Simulation summary

## α-cristobalite SiO2(101) slab with single (Q3) silanols at a coverage of 4.9 nm⁻², C atom (in C12H14Hf; bonded to H, 2 C and Hf; one of 8 alike) of the adsorbed product of the step O-Hf(MeCp)2(OMe)* + H → O-Hf(MeCp)2* + MeOH (earlier: Hf(MeCp)2Me(OMe) binds at O-H and loses Me as CH4), adsorbed at a surface density of 0.61 × 10¹⁴ per cm²
PBEsol ΔSCF on r2SCAN+rVV10 geometries results
remark: not checked against measurements; the product may have lower forms
core-level C 1s binding-energy shift (relative to C bonded to H, 2 C and Hf in gaseous Hf(MeCp)2Me(OMe), a mean over 4 such atoms): -0.18 eV

## hydroxylated (-111) surface of monoclinic HfO2 with 2.3 terminal and 2.3 bridging OH groups per nm², C atom (in C6H17HfN2; bonded to 3 H and N; one of 2 alike) of the adsorbed product of the step O-Hf(NEtMe)3* → O-HfH(NEtMe)2* + MeN=CHMe (earlier: Hf(NEtMe)4 binds at O-H and loses NEtMe as HNEtMe), adsorbed at a surface density of 0.76 × 10¹⁴ per cm²
PBEsol ΔSCF on r2SCAN+rVV10 geometries results
remark: not checked against measurements; the product may have lower forms
C 1s CLS referenced to C bonded to 3 H and N in free Hf(NMeEt)4, average of 4 like atoms: -0.26 eV

## α-Al2O3(0001) with mixed termination after chlorination, 5.1 terminal Cl and 5.1 bridging OH per square nanometre, C atom (in C9H24HfN3; bonded to 3 H and N; one of 3 alike) of the adsorbed product of the step O-H* + Hf(NEtMe)4 → O-Hf(NEtMe)3* + HNEtMe, adsorbed at a surface density of 0.73 × 10¹⁴ per cm²
PBEsol ΔSCF on r2SCAN+rVV10 geometries results
remark: not checked against measurements; the product may have lower forms
C 1s CLS referenced to C bonded to 3 H and N in free Hf(NMeEt)4, average of 4 like atoms: 1.23 eV

## Ru(0001) surface with a 1/4 ML p(2×2) oxygen adlayer in hcp hollow sites, C atom (bonded to H, 2 C and Ru; one of 4 alike) of intact adsorbed tricarbonyl(1,3-cyclohexadiene)ruthenium, adsorbed at a surface density of 0.99 × 10¹⁴ per cm²
PBEsol ΔSCF on r2SCAN+rVV10 geometries results
remark: not checked against measurements
core-level C 1s binding-energy shift (relative to C bonded to H, 2 C and Ru in gaseous Ru(chd)(CO)3, a mean over 4 such atoms, after adding the adsorbate-free surface's work function): -1.24 eV

## clean m-ZrO2(-111), C atom (bonded to 3 H and N; C-N 1.43 Å; one of 7 alike) of intact adsorbed Sn(NMe2)4, adsorbed at a surface density of 0.75 × 10¹⁴ per cm²
PBEsol ΔSCF on r2SCAN+rVV10 geometries results
remark: not checked against measurements
C 1s core-level shift relative to C bonded to 3 H and N in gas-phase Sn(NMe2)4: -0.87 eV